Calculated properties

1. a-InGaZnO4 (cooling rate 270 K/ps), Ga atom (bonded to 4 O and 1 H; to 5 O without the defect; 1.72 Å from the defect) at an O vacancy holding one H (charge -1; as H on metal; the missing O was bonded to 1 In, 1 Ga and 1 Zn; nearest metals Zn at 1.5 Å, Ga at 2.0 Å, In at 2.8 Å, In at 3.2 Å and Ga at 3.3 Å): r²SCAN (remark: not checked against measurements; a learned potential made the glass; it may ionize in a larger cell; metals trap two of the electrons, and in HSE06 such forms are almost never as stable as charge +1; without the cell's charged background, about 0.2 eV higher per unit of positive charge; with the core hole its sign may differ) initial-state Ga 1s core-level binding energy shift relative to the Ga average in the defect-free film 0.23 eV, Ga 1s binding energy shift without final-state effects, relative to the same atom in the absence of the defect 0.40 eV